Q: What does AM05 give for a neutral aluminum-on-zirconium antisite defect (Al(Zr)) (15-fold site) in Zr₃AlS (No. 63) (30-atom simulation cell, with respect to the elemental phases) (remark: doubtful: it includes the strain energy of another functional's geometry)?
A: The formation energy E_f is 1.83 eV.

Task: estimate the r²SCAN result for Ga₅BAs₆ (No. 6).
Answer: lowest photon energy hν with α ≥ 10 μm⁻¹ 2.207 eV, power reflection coefficient at 589 nm 36.66 %, real part of the complex refractive index at 589 nm 4.037, optical extinction coefficient at a wavelength of 589 nm 0.352, real part of the complex refractive index at 193 nm 1.385 and optical extinction coefficient at a wavelength of 193 nm 2.786

Task: estimate the HSE result for the (001) surface of SrZrO3 (C2/c) (8.3 Å film).
Answer: mean nearest-neighbor separation 2.066 Å, geometric slab thickness excluding atomic radii 7.596 Å and shortest interatomic contact 1.933 Å

Q: What does GGA-PBEsol give for neutral oxygen at an interstitial site (Oᵢ) in NaBaGaF₆ (No. 149) (27-atom simulation cell, with respect to the elemental phases)?
A: The formation energy E_f is 2.22 eV.

Q: What does r²SCAN give for a neutral Si vacancy in Hf2NiSi2 (P4/mbm) (30-atom cell, from the pure elements)?
A: The formation energy E_f is 2.56 eV.

Task: estimate the GGA-PBEsol result for PtSbAs (No. 14) (remark: without LO-TO splitting).
Answer: top zone-centre optical mode 249 cm^-1

Q: What does PET-OMat-S (machine-learned potential) give for a (112̄0)-oriented surface of MnHgSe₂ (No. 166) (8.4 Å thick)?
A: The surface energy is 0.40 J m⁻².

Task: estimate the r2SCAN+rVV10 result for indium on the thallium site (In(Tl)) in TlHCl₂ (No. 11) (on 1 of 8 sublattice sites).
Answer: computed widest gap in the density of states around EF 3.316 eV and computed electronic gap between occupied and empty levels 3.316 eV